Calculated properties

compound  system  method  height of Sb above the clean surface's top atoms [Å]  displacement of Sb from the lattice site [Å]  distance from Sb to the nearest Si [Å]  Bader charge of Sb [e]  largest displacement of a host atom [Å]
one Sb atom filling a single Ti vacancy 0.8 Å beneath the Si/Ti-terminated (210) facet of TiSi  axes b < c < a, Sb relaxes off the site  rev-vdW-DF2  0.89  1.74  2.73  -0.04  0.19